Simulation summary

compound & symmetry & case & method & lattice strain Δd/d$_0$ of the (0001) planes [%] \\
\hline
nevskite (bismuth monoselenide) & P$\bar{3}$m1 & biaxial ε$_∥$ = -1%, (0001) plane & r²SCAN+D3(BJ) & 1.329 \\
TaSiC$_2$ & P3m1 & biaxial ε$_∥$ = +4.5%, (0001) plane & GGA-PBE & -2.787 \\
TiZr$_3$N$_4$ & R$\bar{3}$m & biaxial ε$_∥$ = -1%, (0001) plane & GGA-PBEsol & 0.844 \\
SnSi$_2$CGe$_2$ & P3m1 & biaxial ε$_∥$ = +2%, (0001) plane & r2SCAN meta-GGA & -0.625 \\
Ti$_2$ZnMgO$_6$ & R3 & biaxial ε$_∥$ = +0.5%, (0001) plane & GGA-PBE & -0.359 \\
brucite-type H$_2$CoO$_2$ & - & biaxial ε$_∥$ = -0.5%, (0001) plane & r²SCAN+rVV10 & 0.435 \\
Ti$_2$S$_3$Te & P3m1 & biaxial ε$_∥$ = -1%, (0001) plane & PBE+D3(BJ) & 0.390 \\
In$_4$Te$_2$SeS & P3m1 & biaxial ε$_∥$ = +0.75%, (0001) plane & PBE+D3(BJ) & -0.591 \\